Computed values

| compound | space group | method | result | expt. |
|---|---|---|---|---|
| Co<sub>2</sub>V<sub>2</sub>O<sub>7</sub> (cobalt(II) pyrovanadate) | No. 14 | r²SCAN+U | density 4.28 g/cm³; energy above competing phases -8 meV/atom | - |
| NaLiSO4 | P212121 | DFT-r2SCAN | density 2.52 g/cm³; energy above competing phases 13 meV/atom; cohesive energy 4.42 eV/atom | NaLiSO4 (hexagonal, P31c): density 2.54 g/cm³ |
| SiPCl | No. 31 | r²SCAN+rVV10 | density 2.31 g/cm³; energy above competing phases 19 meV/atom; cohesive energy 3.93 eV/atom | - |
| chalcopyrite lithium aluminum ditelluride | - | DFT-r2SCAN | density 3.97 g/cm³; energy above competing phases -57 meV/atom; cohesive energy 3.28 eV/atom | - |
| TaRuP | No. 62 | DFT-r2SCAN | density 12.42 g/cm³; energy above competing phases -58 meV/atom; cohesive energy 6.72 eV/atom; states at Fermi level 0.20 per eV per atom | - |
| Ba<sub>3</sub>SbCl<sub>3</sub> | No. 221 | r²SCAN+rVV10 | density 3.68 g/cm³; energy above competing phases 152 meV/atom; cohesive energy 4.21 eV/atom | - |
| PaRhP | P-6m2 | DFT-r2SCAN | density 11.15 g/cm³; energy above competing phases -76 meV/atom; cohesive energy 6.33 eV/atom; states at Fermi level 0.73 per eV per atom | - |
| LaIrAs | No. 109 | DFT-r2SCAN | density 10.15 g/cm³; energy above competing phases 51 meV/atom; cohesive energy 5.80 eV/atom; states at Fermi level 0.52 per eV per atom | - |
| MgNiGa5 | P4/mmm | DFT-r2SCAN | density 6.30 g/cm³; energy above competing phases 68 meV/atom; cohesive energy 3.09 eV/atom; states at Fermi level 0.30 per eV per atom | - |
| TaW<sub>2</sub>Te<sub>6</sub> | No. 8 | rev-vdW-DF2 | density 9.45 g/cm³; energy above competing phases 35 meV/atom; states at Fermi level 0.48 per eV per atom | - |
| BaSn<sub>2</sub>As<sub>2</sub> | No. 166 | rev-vdW-DF2 | density 5.85 g/cm³; states at Fermi level 0.017 per eV per atom | - |
| AgC<sub>5</sub>N<sub>6</sub>H<sub>3</sub> | No. 14 | r²SCAN+D4 | density 2.72 g/cm³; energy above competing phases 316 meV/atom | - |